First-principles data

r²SCAN+rVV10 gives the band of the umbrella of SiH3 bonded to Ge (one mode per cell) at the reacting site after the step SiH4(g) → SiH3* + H* (at neighbouring atoms of two dimers in one row (bare Si and bare Ge)) on clean Si(001)-2×1 (2.4 nm² cell) (remark: the product may have lower forms) a harmonic wavenumber of 850 cm-1 and a harmonic wavenumber with D in place of H of 630 cm-1.

rev-vdW-DF2 gives the band of the bend of OH bonded to Hf and Si (the lower in wavenumber of 2 such; one mode per cell) at the reacting site before the step Hf-O-H* + ZrCl4 → Hf-O-ZrCl3* + HCl (earlier: HfCl4 binds at O-H and loses Cl as HCl, then H2O replaces the grafted group's Cl with OH, releasing HCl (three times)) on hydroxylated (101) face of α-cristobalite SiO2 with 4.9 OH nm⁻² present as single silanols (simulation cell of 1.6 nm²) (remark: such values missed their lab check in r2SCAN+rVV10; less sure, as it couples to atoms that were held) a harmonic wavenumber of 498 cm-1.

rev-vdW-DF2 predicts that the band of the bend of OH bonded to Ga (6 modes per cell) on (OH + H)/GaN(10-10) at full coverage (one OH atop each surface Ga, one H atop each surface N) (simulation cell of 1.0 nm²) has a harmonic wavenumber (intensity-weighted mean) of 942 cm-1.

RPBE at r²SCAN's lattice gives the (N_O–N_O) defect complex in monoclinic ZrO2 [No. 14] (charge +4, at a 3-fold site of O, C1 symmetry, local vibrational mode: the only one, mainly a stretch of N-N) (remark: its lab check passed, but had no case like this) a harmonic wavenumber of 2171 cm-1.

rev-vdW-DF2 predicts that the band of the bend of OH bonded to two Hf (mixed with the Hf-O stretch of OH bonded to two Hf; the 3rd highest in wavenumber of 3 such; one mode per cell) at the reacting site before the step O-HfCl3* + H2O → O-HfCl2(OH)* + HCl (earlier: HfCl4 binds at O-H and loses Cl as HCl) on hydroxylated monoclinic HfO2(-111), with 2.3 terminal OH and 2.3 bridging OH per nm² (1.3 nm² cell) (remark: such values missed their lab check in r2SCAN+rVV10) has a harmonic wavenumber of 477 cm-1.

r²SCAN+rVV10 gives the band of the symmetric Hf-Cl stretch of Cl bonded to Hf (one mode per cell) at the reacting site after the step C-H* + HfCl4 → C-HfCl3* + HCl on diamond(111) with each topmost C atom bonded to one H atom (simulation cell of 0.9 nm²) (remark: the product may have lower forms; less sure, as it couples to atoms that were held) a harmonic wavenumber of 377 cm-1.

r2SCAN predicts that the (H_i–v_In) defect complex in cubic In2O3 (charge -2, C1 symmetry, local vibrational mode: the highest of 3, mainly a stretch of O-H) (remark: rough, as the stretch pulls hard on its neighbours) has a harmonic wavenumber of 3311 cm-1, a harmonic wavenumber (D in place of the defect's H) of 2413 cm-1 and a harmonic wavenumber (¹⁸O in place of ¹⁶O at an O 0.99 Å from the defect's H) of 3300 cm-1.

PBEsol predicts that the band of the antisymmetric As-H stretch of AsH2 bonded to Si (one mode per cell) at the reacting site after the step AsH3(g) → AsH2* + H* (at the two atoms of one dimer (bare Si and bare Si)) on clean Si0.5Ge0.5(001)-2×1 (simulation cell of 2.5 nm²) (remark: the product may have lower forms) has a harmonic wavenumber of 2079 cm-1.

r2SCAN predicts that the (H_i–F_O) defect complex in monoclinic Ga2O3 (charge 0, at a 3-fold site of O, C1 symmetry, local vibrational mode: the 2nd highest of 3, mainly a stretch of Ga-H) has a harmonic wavenumber of 1341 cm-1 and a harmonic wavenumber (D in place of the defect's H) of 982 cm-1.

rev-vdW-DF2 gives the band of the antisymmetric B-Cl stretch of Cl bonded to B and Ru (mixed with the Ru-B stretch of B bonded to two Cl and three Ru; one mode per cell) at the reacting site after the step BCl3 → BCl2* + Cl* on bare ruthenium (0001) substrate (simulation cell of 1.0 nm²) (remark: such values missed their lab check in r2SCAN+rVV10; the product may have lower forms) a harmonic wavenumber of 592 cm-1.

r²SCAN+rVV10 gives the band of the antisymmetric deformation of SiH3 bonded to Si (mixed with the scissor of SiH2 bonded to two Si; 3 modes per cell) at the reacting site after the step Si2H6(g) → Si2H5* + H* (at the two atoms of one dimer (bare Si and bare Si)) on clean Si0.25Ge0.75(001)-2×1 (2.5 nm² cell) (remark: the product may have lower forms) a harmonic wavenumber (intensity-weighted mean) of 918 cm-1 and a harmonic wavenumber with D in place of H of 661 cm-1.

PBEsol predicts that the band of the free N-H stretch of weakly hydrogen-bonded NH2 bonded to Si (one mode per cell) at the reacting site after the step N-HfCl3* + NH3 → N-HfCl2(NH2)* + HCl (earlier: HfCl4 binds at N-H and loses Cl as HCl) on β-Si3N4(0001) surface terminated with 6.0 NH2 and 6.0 NH per nm² (simulation cell of 1.5 nm²) (remark: such values missed their lab check in r2SCAN+rVV10; the product may have lower forms) has a harmonic wavenumber of 3471 cm-1.